| Formula | Symmetry | System | Method | Remark | Result |
|---|---|---|---|---|---|
| La2AgGa | Fm-3m | - | PET-OMAD-S (machine-learned potential) | - | longitudinal wave velocity of the polycrystalline aggregate 2.937 km/s; v_t (polycrystal) 0.952 km/s; θ_D from the mean sound velocity 108.8 K |
| selenium trioxide | Cmcm | at 1 GPa | DFT (LDA) | doubtful: it relaxed to a cell whose proportions differ from the given one's by over 8% | m_h* (harmonic average over directions) 1.833 m0 |